DFT results

Compound, Case, Functional, Remark, Result
1L-SnS (SnS-type), "biaxially strained by -4%, initialized in a polar state and then relaxed", HSE06 on r2SCAN+rVV10 geometries, not checked against measurements, valence band maximum relative to the vacuum above (at 0.74 of the way from Γ to X) -4.824 eV; Γ-valley conduction band edge E_c relative to the vacuum level on the upper side -2.958 eV
electron-impact ion-pair formation of Sb⁺ and H⁻ from gas-phase SbH, -, r2SCAN-D4//ωB97X-D3(BJ), not checked against measurements; an atom's spin-orbit lowering may be too small, thermochemical reaction threshold ΔE(0 K) 10.72 eV
molecular O2 interstitial defect in a-InGaZnO4, "at the edge of a void, where it stays an S = 1 O2 molecule at net charge 0, neither O attached to a metal, electron chemical potential at the CBM, O2 gas reservoir", HSE06 (relaxed in HSE06), "a learned potential made the glass; not checked against measurements, and a related check on crystals missed; without dispersion; one site in one model", "E_form, charge state 0 0.24 eV"
the gas-phase dissociative electron attachment e⁻ + TaCl5(py) → TaCl4(py)⁻ + Cl, py: pyridine, ωB97M-V//ωB97X-D3(BJ), not checked against measurements, thermochemical reaction threshold ΔE(0 K) 1.96 eV
bixbyite In2O3, "pair made of In-site Al and H at an interstitial site (Al_In–H_i), C1 geometry, q = +1", RPBE at r2SCAN's lattice, -, "hydrogen–oxygen bond distance in the defect center 0.989 angstrom; H···A distance (A = nearest acceptor faced by the defect H, here O) 1.835 angstrom; interatomic distance d_Al–O from the defect Al, averaged over 2 adjacent O atoms 1.925 angstrom"
a single Co adatom on Ir(100), -, transition-state theory on r2SCAN+rVV10, this method missed its lab check on barriers, site-to-site jump frequency per path along the easiest direction at 25 °C 0.0015 s⁻¹; site-to-site jump frequency per path along the easiest direction at 100 °C 1.9 s⁻¹; site-to-site jump frequency per path along the easiest direction at 250 °C 7100 s⁻¹; site-to-site jump frequency per path along the easiest direction at 400 °C 660000 s⁻¹
amorphous Si3N4 with surface densities of 4.3 NH2 and 4.3 NH per nm², "reaction [C2H2N3]* + Hf(NMe2)4 → NMe2* + [C2H2N3]Hf(NMe2)3 (Hf(NMe2)4 = tetrakis(dimethylamido)hafnium) at a full inhibitor layer of 1,2,4-triazole (bound by triazole + NH2* → C2H2N3* + NH3; 3.4 per nm²), at a gas pressure of 10 Pa, in a 1.16 nm² simulation cell", transition-state theory on HSE06-D3(BJ)//r2SCAN+rVV10, not checked against measurements; its edge-sharing tetrahedra may be unusually reactive; one patch of a glass that a learned potential made; the slab has a lower form; with estimated vibrations, "log10 of the first-order rate constant for reaction of the adsorbed species, in s⁻¹, at 250 °C -5.1"
"hydroxylated α-cristobalite SiO2(101) (single silanols, 4.9 OH/nm²)", "Cl atom (in AlCl3HHfO2; bonded to Hf; accepting 2 H bonds from O) of the adsorbed product of the step Al-O-H* + HfCl4 → Al-O-HfCl3* + HCl (earlier: AlMe3 monomer binds at O-H and loses Me as CH4, then H2O replaces the grafted group's Me with OH, releasing CH4 (twice)), surface concentration Γ = 0.61 nm⁻²", HSE06 ΔSCF on r2SCAN+rVV10 geometries, not checked against measurements; the product may have lower forms, Cl 2p3/2 binding energy shift relative to Cl bonded to Hf in gas-phase HfCl4 -1.22 eV